Simulation summary

r2SCAN meta-GGA run on hexagonal lanthanum(III) oxide in P-3m1, no. 164, vanadium replacing La, in the q = +2 charge state (remark: such values missed their lab check) finished: initial-state O 1s binding-energy shift from the perfect crystal (mean over 3 atoms 1.7 Å from the defect's centre, the lower in value of 2 sorts there) = 1.91 eV, initial-state O 1s binding-energy shift from the perfect crystal (one atom 1.7 Å from the defect's centre, the higher in value of 2 sorts there) = 2.17 eV, initial-state O 1s binding-energy shift from the perfect crystal (mean over 3 atoms 3.6 Å from the defect's centre) = -0.17 eV
r2SCAN meta-GGA run on monoclinic zirconium oxide in P2₁/c, no. 14, Cl-Nb pair (ClO–NbZr), O site (3 × Zr, 2.05–2.16 Å), q = -2 (remark: such values missed their lab check) finished: initial-state O 1s binding-energy shift from the perfect crystal (one atom 2.1 Å from the defect's centre, the lower in value of 2 sorts there) = -0.50 eV, initial-state O 1s binding-energy shift from the perfect crystal (one atom 2.1 Å from the defect's centre, the higher in value of 2 sorts there) = -0.15 eV, initial-state O 1s binding-energy shift from the perfect crystal (one atom 2.5 Å from the defect's centre) = -0.12 eV, initial-state O 1s binding-energy shift from the perfect crystal (one atom 2.6 Å from the defect's centre) = -0.76 eV, initial-state O 1s binding-energy shift from the perfect crystal (one atom 2.8 Å from the defect's centre) = -0.31 eV, initial-state O 1s binding-energy shift from the perfect crystal (one atom 3.3 Å from the defect's centre) = -0.22 eV
r2SCAN meta-GGA run on low quartz (silicon dioxide), Zr-K pair (Zr(Si)–Kᵢ), in the q = +1 charge state (remark: such values missed their lab check) finished: initial-state O 1s binding-energy shift from the perfect crystal (one atom 4.0 Å from the defect's centre) = 1.05 eV, initial-state O 1s binding-energy shift from the perfect crystal (one atom 4.1 Å from the defect's centre) = 1.08 eV, initial-state Si 2p binding-energy shift from the perfect crystal (one atom 4.1 Å from the defect's centre) = 1.03 eV, initial-state Si 2p binding-energy shift from the perfect crystal (one atom 4.2 Å from the defect's centre) = 0.72 eV
r2SCAN meta-GGA run on hexagonal germanium oxide, oxygen divacancy (VO–VO), in the q = +2 charge state (remark: such values missed their lab check; an unsure alignment) finished: initial-state O 1s binding-energy shift from the perfect crystal (mean over 2 atoms 4.3 Å from the defect's centre) = 1.10 eV, initial-state O 1s binding-energy shift from the perfect crystal (one atom 4.4 Å from the defect's centre, the lower in value of 2 sorts there) = 1.05 eV, initial-state O 1s binding-energy shift from the perfect crystal (one atom 4.4 Å from the defect's centre, the higher in value of 2 sorts there) = 1.19 eV, initial-state Ge 2p binding-energy shift from the perfect crystal (one atom 4.4 Å from the defect's centre) = 1.56 eV, initial-state O 1s binding-energy shift from the perfect crystal (mean over 2 atoms 6.2 Å from the defect's centre) = 2.64 eV, initial-state Ge 2p binding-energy shift from the perfect crystal (one atom 7.2 Å from the defect's centre) = 1.30 eV
r2SCAN meta-GGA run on rock-salt magnesia, Ti-H pair (Ti(Mg)–Hᵢ), in the q = +1 charge state (remark: such values missed their lab check) finished: initial-state O 1s binding-energy shift from the perfect crystal (mean over 3 atoms 1.9 Å from the defect's centre) = 0.94 eV, initial-state O 1s binding-energy shift from the perfect crystal (mean over 3 atoms 2.6 Å from the defect's centre) = 0.99 eV, initial-state O 1s binding-energy shift from the perfect crystal (one atom 2.8 Å from the defect's centre) = 0.44 eV
r2SCAN meta-GGA run on HZO in Pc, no. 7, W-vacancy pair (WHf–VZr), ferroelectric orthorhombic phase with alternating (001) planes of Hf and Zr, q = 0 (remark: such values missed their lab check) finished: initial-state O 1s binding-energy shift from the perfect crystal (one atom 2.8 Å from the defect's centre, the higher in value of 2 sorts there) = 2.03 eV, initial-state O 1s binding-energy shift from the perfect crystal (one atom 3.1 Å from the defect's centre, the lower in value of 2 sorts there) = -0.53 eV, initial-state O 1s binding-energy shift from the perfect crystal (one atom 3.1 Å from the defect's centre, the higher in value of 2 sorts there) = 0.69 eV, initial-state O 1s binding-energy shift from the perfect crystal (one atom 3.6 Å from the defect's centre) = 0.64 eV, initial-state O 1s binding-energy shift from the perfect crystal (one atom 3.7 Å from the defect's centre) = -0.07 eV, initial-state O 1s binding-energy shift from the perfect crystal (one atom 3.9 Å from the defect's centre) = 0.28 eV
r2SCAN meta-GGA run on monoclinic hafnium dioxide in P2₁/c, no. 14, Ca-Zr pair (CaHf–ZrHf), in the q = -2 charge state (remark: such values missed their lab check) finished: initial-state O 1s binding-energy shift from the perfect crystal (one atom 0.7 Å from the defect's centre) = -0.95 eV, initial-state O 1s binding-energy shift from the perfect crystal (one atom 2.4 Å from the defect's centre) = -0.85 eV, initial-state O 1s binding-energy shift from the perfect crystal (one atom 2.5 Å from the defect's centre, the lower in value of 2 sorts there) = -0.94 eV, initial-state O 1s binding-energy shift from the perfect crystal (one atom 2.5 Å from the defect's centre, the higher in value of 2 sorts there) = -0.37 eV, initial-state O 1s binding-energy shift from the perfect crystal (one atom 2.9 Å from the defect's centre) = -0.31 eV, initial-state O 1s binding-energy shift from the perfect crystal (one atom 3.0 Å from the defect's centre, the 3rd highest in value of 3 sorts there) = -0.80 eV
r2SCAN meta-GGA run on α-stannous oxide, K-H pair (K(Sn)–Hᵢ), in the q = 0 charge state (remark: such values missed their lab check) finished: initial-state O 1s binding-energy shift from the perfect crystal (one atom 5.6 Å from the defect's centre) = -0.21 eV